DFT results

A (001)-oriented surface of Nb2Ni7 (space group C2/m) (5.9 Å thick film) was studied in SevenNet-l3i5 (machine-learned potential), where its surface energy σ equals 1.71 J/m2.

Within HSE12s, a (10-10)-oriented surface of MgYAl (space group P-62m) (6.3 Å thick film) (remark: doubtful: it includes the strain energy of another functional's geometry) is found to have a surface energy σ of 1.41 J/m2.

Within PBEsol, a (001)-oriented surface of Ti3MoIr (space group Cmcm) (4.4 Å thick film) is found to have a surface energy σ of 2.38 J/m2.

A (010)-oriented surface of Sc3P2 (space group Pnma) (3.7 Å thick film) was studied in PBEsol, where its surface energy σ equals 1.70 J/m2.

A (10-11)-oriented surface of Zn4Al (space group R-3m) (9.6 Å thick film) was studied in HSEsol (remark: doubtful: it includes the strain energy of another functional's geometry), where its surface energy σ equals 0.93 J/m2.

A (11-20)-oriented surface of Ta2W2Mo (space group R-3m) (9.0 Å thick film) was studied in r2SCAN+SOC, where its surface energy σ equals 3.05 J/m2.

The (010) surface of NbVC (space group C2/m) (9.0 Å film) was studied in PET-OMAD-S (machine-learned potential), where its surface energy σ equals 3.11 J/m2.

A (100)-oriented surface of Zr3SiO (space group Cmcm) (5.2 Å thick film) was studied in HSE06 (remark: doubtful: it includes the strain energy of another functional's geometry), where its surface energy σ equals 2.01 J/m2.